With transition-state theory on HSE06-D3(BJ)//r2SCAN+rVV10, we obtain for the reaction Ru(tmm)(CO)3 → Ru(tmm)(CO)2* + CO (Ru(tmm)(CO)3 = tricarbonyl(trimethylenemethane)ruthenium) at a full inhibitor layer of acetic acid (bound by AcOH + OH* → C2H3O2* + H2O; 3.9 per nm²) on amorphous Ta2O5 with 4.7 OH/nm² (10 Pa gas pressure, 1.27 nm² cell) (remark: not checked against measurements; an unconfirmed saddle; one patch of a glass that a learned potential made; the reference layer relaxed to a lower form; the slab has a lower form; with estimated vibrations) an activation energy for reaction out of the adsorbed state from the Arrhenius equation at 250 °C of 1.75 eV, a decadic logarithm of the rate coefficient in s⁻¹ for reaction out of the adsorbed state at 250 °C of -3.7, a log10 kr (reverse reaction, kr in s⁻¹) at 250 °C of 8.1 and a log10 γ (γ = reaction probability per collision) at 250 °C of -13.7.

With r2SCAN with semicore states, we obtain for a Zn atom (bonded to 4 O at 1.87 to 2.11 Å) in amorphous multicomponent oxide with In, Ga and Zn cations in a mole ratio of 1:3:6 (quenched structure 4, no defects) (remark: such values missed their lab check; a learned potential made the glass) a ⁶⁷Zn quadrupole coupling constant (C_Q) of -31.1 MHz.

Calculations on interstitial H near the interface of nitrided SiO2 on 4H-SiC(11-20) (1.5 Å into the amorphous SiO2 from interface 2, bonded to 1 N at charge +1, bonded to 1 Si at charge -1) with HSE06 (remark: one site in one model; the defect moves or rebonds away from this site) yield a net spin magnetic moment in charge state 0 of 1 Bohr magnetons, a nearest-neighbor distance of the H atom, to H, charge state 0 of 0.753 Å, a q_IAO(H), charge state 0 of 0.00 e and a largest Hirshfeld atomic magnetic moment, on Si, in charge state 0 of 0.51 Bohr magnetons.

Calculations on gaseous AlH3(PH3) (name: trihydrido(phosphine)aluminium) with binary-encounter-Bethe (BEB) theory on Hartree-Fock orbitals with an ωB97M-V threshold (remark: not checked against measurements) yield a σ_max (total electron-impact ionization) of 9.44 Å² and an incident electron energy at maximum ionization cross section of 57 eV.

Calculations on the gas-phase reaction GeH3(OMe) → GeH2 + MeOH with transition-state theory on PBE0-D3(BJ) (remark: not checked against measurements) yield a log10 of the high-pressure-limit rate constant in s⁻¹ at 200 °C of -11.5, a log10 of the high-pressure-limit rate constant in s⁻¹ at 300 °C of -7.1 and a log10 of the high-pressure-limit rate constant in s⁻¹ at 400 °C of -4.0.

With transition-state theory on optB88-vdW//r2SCAN+rVV10, we obtain for hexamethyldisilazane adsorbed on bare (110) face of tungsten (1.13 nm² periodic slab model) (remark: not checked against measurements) an activation energy for molecular desorption from the Arrhenius equation at 250 °C of 0.75 eV, a log10 k_des (k_des in s⁻¹) for desorption of the intact molecule at 150 °C of 10.6 and a log10 k_des (k_des in s⁻¹) for desorption of the intact molecule at 250 °C of 12.3.

With PBEsol on r2SCAN+rVV10 geometries, we obtain for a short-circuited TiN(111)/Zn0.67Mg0.33O(0001)/TiN(111) capacitor with a wurtzite film and N-terminated electrodes (8 cation layers thick, ordered alloy with minority cations in zigzag chains, rock-salt TiN strained to match the film, abrupt interfaces, single domain) (remark: the same calculation in HSE06 missed its lab check; the electrode is strained by up to 6.1%; an electrode reconstructed; a band edge is near the Fermi level in r2SCAN+rVV10, so carriers may spill into the film) an electron Schottky barrier height with polarization pointing away from the interface of -0.02 eV, an n-type Schottky barrier with polarisation pointing towards the interface of 0.67 eV, a Schottky barrier for holes ΦBp (P away from the contact) of 1.63 eV and an EF − EV at the interface that the polarisation points towards of 0.94 eV.

With HSE06-D3(BJ)//r2SCAN+rVV10 with a ωB97M-V cluster correction, we obtain for the etch step (*Si)SiCl3 + *Si-Cl → *Si-*Si + SiCl4(g), where the two that stay were already bonded before the step (SiCl4 leaving, with a neighbour's Cl; once the site has reacted with 2 HCl) on dimer-reconstructed Si(100)-(2×1) surface with each dimer atom capped by one Cl (in-plane supercell area: 1.18 nm2) (remark: r2SCAN+rVV10 missed its lab check on barriers; includes the strain of a crowded layer) an Ea of 1.68 eV and a reverse barrier from the adsorbed products of 0.89 eV.

Calculations on the reaction [C4H10O3P]H* + Hf(OtBu)4 → [C4H10O3P]Hf(OtBu)3* + tBuOH (Hf(OtBu)4 = tetrakis(tert-butoxo)hafnium) at a full inhibitor layer of butylphosphonic acid (bound by BuPO3H2 + OH* → PC4H10O3* + H2O; 3.3 per nm²) on amorphous HfO2 with 6.7 OH/nm² (10 Pa gas pressure, 1.19 nm² cell) with transition-state theory on ωB97M-V//r2SCAN+rVV10 (remark: not checked against measurements; one patch of a glass that a learned potential made; with estimated vibrations) yield a log10 kr (reverse reaction, kr in s⁻¹) at 250 °C of 8.7, an activation energy from the local Arrhenius slope for gaseous product desorption at 250 °C of 0.50 eV, a log10 k_des (k_des in s⁻¹) for the gaseous product at 250 °C of 11.0 and a log10 γ (γ = reaction probability per collision) at 250 °C of -12.2.

With HSE06, we obtain for the (P_Ge + V_Si) complex in zinc-blende Si0.5Ge0.5 (space group F-43m) (an ordered alloy, charge -2, spin 1/2, about Cs symmetry, nucleus: Si with 4 Ge at 2.40 to 2.44 Å, 4.44 Å from the atom with the most spin, mean of 2 alike) an atomic spin population (Voronoi partitioning) of 0.011 electrons, an integrated s spin density inside the atomic PAW sphere of 0.001 electrons and a p-orbital spin population in the atom's PAW sphere of 0.005 electrons.

Calculations on Ta(NMe2)5 adsorbed on β-Si3N4(0001) with 6.0 NH2 and 6.0 NH per nm² (coverage 0.67 per nm², intact) with r2SCAN+rVV10 yield a shortest adsorbate-surface C(ads)···H(surf) contact (non-bonded) of 2.50 Å and a largest change in Ta-N bond length on adsorption of 0.013 Å.

Calculations on the Li adatom on (111)-oriented L12 Al3Li with a mixed Al/Li outermost layer (lowest-energy surface reconstruction found within the (1×1) cell) with PBEsol (remark: not checked against measurements; this form of the face wouldn't be stable in equilibrium) yield an effective formation energy (stoichiometric bulk reference, 300 °C) of 0.11 eV.

Calculations on the gas-phase ion-pair formation e⁻ + SeMeBr → SeMe⁺ + Br⁻ + e⁻ with CCSD(T)//ωB97X-D3(BJ) (remark: not checked against measurements) yield a thermochemical reaction threshold ΔE(0 K) of 7.74 eV.

Calculations on the reaction 2 Ni(dmap)2(g) + 2 SiCl4(g) → Ni2Si(s) + 2 CH3N(CH3)CH2C(CH3)O(g) + 2 CH3NCH2(g) + SiCl2(g) + 3 C2H2(g) + 6 HCl(g) + 2 H2O(g) (dmap: 1-dimethylamino-2-propoxide) with rev-vdW-DF2 (remark: this method missed its lab check, putting depositions too far uphill) yield an electronic energy change of the reaction, ΔE of 15.22 eV, a Gibbs reaction energy at 200 °C, all gases at 1 bar each of 3.88 eV, a Gibbs reaction energy at 300 °C, all gases at 1 bar each of 1.81 eV and a Gibbs reaction energy at 400 °C, all gases at 1 bar each of -0.26 eV.

With B3LYP-D4/C-PCM with no outer waters, we obtain for the aqueous [Co(H2PO2)(H2O)5]⁺ ion (octahedral, quartet, ligand bound by 1 O; ligand, in any protonation state: hypophosphite) a highest vibrational wavenumber in the harmonic approximation of 3829 cm-1.

With DD-RSH-CAM, we obtain for a W_Hf center in ordered Hf0.5Zr0.5O2 (space group P-1) (alloy with ordered site occupancies) (remark: spin-orbit coupling matters here, and is left out; less sure for a partly filled d or f shell) a (+2/+1) double donor level above the valence band of 3.43 eV, a (+2/+1) double donor level below the conduction band of 3.09 eV, a (+1/0) donor level above the valence band of 4.00 eV, a (+1/0) donor level below the conduction band of 2.52 eV, a (0/-1) acceptor level above the valence band of 5.92 eV and a (0/-1) acceptor level below the conduction band of 0.59 eV.

Calculations on gaseous Si2HCl5 (name: pentachlorodisilane) with B2GP-PLYP-D3(BJ)//ωB97X-D3(BJ) (remark: not checked against measurements) yield a vertical detachment energy of the anion of 2.46 eV.

Calculations on tris(dimethylamino)silane adsorbed on bare (0001) face of ruthenium (1.01 nm² periodic slab model) with transition-state theory on rev-vdW-DF2//r2SCAN+rVV10 (remark: this method missed its lab check on desorption) yield an activation energy for molecular desorption from the Arrhenius equation at 250 °C of 1.56 eV, a log10 k_des (k_des in s⁻¹) for desorption of the intact molecule at 150 °C of 3.0, a log10 k_des (k_des in s⁻¹) for desorption of the intact molecule at 250 °C of 6.6, a log10 k_des (k_des in s⁻¹) for desorption of the intact molecule at 350 °C of 9.0 and a log10 k_des (k_des in s⁻¹) for desorption of the intact molecule at 450 °C of 10.7.

Calculations on the gas-phase reaction Si(CH3)3(N(CH3)2) + cyclo[NHSiH2NHSiH2] → Si(CH3)3(NHSiH2NHSiH2N(CH3)2) (second reactant: a molecular model of a silazane ring of two Si; surface modeled: silicon nitride) with r2SCAN-D4//ωB97X-D3(BJ) (remark: not checked against measurements; a structure keeps a stray imaginary mode) yield a 298 K reaction enthalpy of -116.7 kJ/mol.

With harmonic transition-state theory on RPBE//rev-vdW-DF2, we obtain for the reaction Al(C2H5)2(EtCp)* → Al(C2H5)(EtCp)* + C2H5* on Al/Ni-terminated NiAl(110) (remark: the path may not begin at the reactant's pose) a base-10 logarithm of the per-site reverse rate constant in s⁻¹ at 300 °C and unit coverages of 7.8 and a log10 γ at 300 °C, γ = reaction probability per gas-surface collision of -13.8.

With RPBE, we obtain for the Al vacancy on Al-terminated fluorite AuAl2(111) (bulk-truncated surface, most stable termination) (remark: the same calculation in r2SCAN missed its lab check on pure metals' adatoms; this ideal face wouldn't be stable in equilibrium) an Em of 0.72 eV.

With r²SCAN, we obtain for an O atom (neighbours Zn at 1.93 Å (which has 4 O), Zn at 1.93 Å (4 O), Zn at 1.94 Å (3 O); 2.42 Å from the defect) at interstitial H (charge 0; as H on metal; nearest metals Zn at 1.8 Å, Zn at 1.8 Å, Ga at 3.1 Å, In at 3.1 Å and Zn at 3.2 Å) in amorphous multicomponent oxide with In, Ga and Zn cations in a mole ratio of 1:1:4 (remark: a learned potential made the glass; the structure isn't a minimum in HSE06; this form is never the stable one in HSE06) a ¹⁷O Fermi contact term of -38.7 MHz, a ¹⁷O HFC tensor principal value of least magnitude of -11.6 MHz, an intermediate-magnitude principal value of the ¹⁷O hyperfine tensor of -11.8 MHz and a largest-magnitude principal value of the ¹⁷O hyperfine tensor of -92.7 MHz.

With HSE06-D3(BJ)//r2SCAN+rVV10, we obtain for the reaction Sn(CH3)* + 3 F* → Sn vacancy + SnF3(CH3)(g) at a top Sn atom (originally bonded to 5 O and 1 F) on fluorinated (110) surface of rutile SnO2 bearing 9.3 F atoms per nm² (in-plane supercell area: 1.29 nm2) (remark: not checked against measurements; a state may be metastable; sensitive to the slab's thickness) an energy cost of releasing the etch product from the surface into the gas phase of 5.54 eV.

Calculations on the gas-phase dissociative electron attachment e⁻ + MoCp2Br2 → MoCp2Br⁻ + Br with r2SCAN-D4//ωB97X-D3(BJ) (remark: not checked against measurements) yield a thermochemical reaction threshold ΔE(0 K) of 1.31 eV.

With ωB97M-V//ωB97X-D3(BJ), we obtain for the gas-phase dissociation ZnMe(OSiH3)⁺ → ZnMe⁺ + SiH3O (remark: not checked against measurements) an energy change on dissociation at 0 K of 2.07 eV.

With r2SCAN with HSE06 band edges, we obtain for a C_Sc center in ordered Sc0.125Al0.875N (space group Cm) (ordered alloy, elemental reference states for all atomic chemical potentials) (remark: not checked against measurements) a defect formation energy with EF halfway between the VBM and CBM of 6.22 eV and a defect charge state q (EF at midgap) of 1 e.

Calculations on a Ga atom (neighbours O at 1.83, 1.91, 1.99, 2.02 and 2.11 Å; nearest metal Ga at 2.98 Å; 2.09 Å from the defect) at an O vacancy (charge +1; the missing O was bonded to 1 In and 3 Ga; nearest metals In at 2.0 Å, Ga at 2.1 Å, Ga at 2.2 Å, Ga at 2.4 Å and Ga at 3.1 Å) in amorphous indium gallium oxide with an atomic In:Ga ratio of 1:2 with r²SCAN (remark: not checked against measurements; a learned potential made the glass; this method's Ga and In couplings were 30 to 70% too small in two measured radicals; the isotropic part lacks core polarization; this form is never the stable one in HSE06) yield an A_iso(⁶⁹Ga) of 203 MHz, a smallest-magnitude principal value of the ⁶⁹Ga hyperfine tensor of 195 MHz, a ⁶⁹Ga hyperfine coupling Ayy (intermediate-magnitude principal value) of 196 MHz and a largest-magnitude principal component of the gallium-69 hyperfine interaction of 217 MHz.

Calculations on O on N's site in BN (space group F-43m) (charge -1, atom: B with 3 N at 1.53 Å and 1 B at 1.64 Å, 2.3 Å from the defect) with r2SCAN ΔSCF (remark: such values missed their lab check, which had only other elements) yield an EB(B 1s) − EB(B 1s, perfect crystal) of -2.97 eV, a B 1s BE shift due to initial-state effects, relative to the perfect lattice of -2.36 eV and a final-state term of the B 1s CLS (referenced to the defect-free bulk) of -0.61 eV.

Calculations on an O atom (bonded to 2 In and 1 Ga; 3.05 Å from the defect) at an O vacancy holding one H (charge +1; as H on metal; the missing O was bonded to 2 In and 1 Zn; nearest metals In at 1.9 Å, In at 2.2 Å, Zn at 3.0 Å, Ga at 3.2 Å and In at 3.7 Å) in amorphous multicomponent oxide with In, Ga and Zn cations in a mole ratio of 3:1:1 with HSE06 on r2SCAN geometries (remark: such values missed their lab check; a learned potential made the glass; includes a lasting rearrangement of the glass) yield a nuclear quadrupole coupling constant C_Q of ¹⁷O of 4.32 MHz.

Calculations on SiBr2 adsorbed on Si-terminated C49-TiSi2(021) (axes a < c < b) with RPBE//rev-vdW-DF2 (remark: the same calculation in rev-vdW-DF2 missed its lab check on binding energies; some starts fell apart, so it may be short-lived) yield a harmonic-oscillator adsorption free energy at 10 Pa, 200 °C of -0.12 eV, a harmonic-oscillator adsorption free energy at 10 Pa, 300 °C of 0.15 eV and a harmonic-oscillator adsorption free energy at 10 Pa, 400 °C of 0.41 eV.

Calculations on the reaction [C6H5N]H* + TiCl4 → [C6H5N]TiCl3* + HCl at a full inhibitor layer of aniline (bound by aniline → C6H6N* + ½ H2; 4.5 per nm²), less one molecule per cell, on clean (100)-oriented TiN surface (10 Pa gas pressure, 1.78 nm² cell) with transition-state theory on optB88-vdW//r2SCAN+rVV10 (remark: not checked against measurements; a lower path may exist; from a constrained structure, not a true saddle; the top may be a constrained point on the way into the layer; with estimated vibrations) yield an activation energy for reaction out of the adsorbed state from the Arrhenius equation at 250 °C of 2.38 eV, a decadic logarithm of the rate coefficient in s⁻¹ for reaction out of the adsorbed state at 250 °C of -9.4 and a log10 γ (γ = reaction probability per collision) at 250 °C of -3.3.

With r²SCAN, we obtain for a Ga atom (bonded to 5 O; 3.52 Å from the defect) at an O vacancy holding one H (charge -1; as H on metal; the missing O was bonded to 1 In, 1 Ga and 1 Zn; nearest metals Ga at 1.9 Å, Zn at 1.9 Å, In at 2.2 Å, In at 3.5 Å and Ga at 3.5 Å) in amorphous multicomponent oxide with In, Ga and Zn cations in a mole ratio of 2:1:2 (remark: not checked against measurements; a learned potential made the glass; it may ionize in a larger cell; metals trap two of the electrons, and in HSE06 such forms are almost never as stable as charge +1; without the cell's charged background, about 0.2 eV higher per unit of positive charge; with the core hole its sign may differ) an initial-state Ga 1s binding energy relative to the average for gallium in the defect-free film of 0.11 eV and a Ga 1s binding energy shift without final-state effects, relative to the same atom in the absence of the defect of -0.09 eV.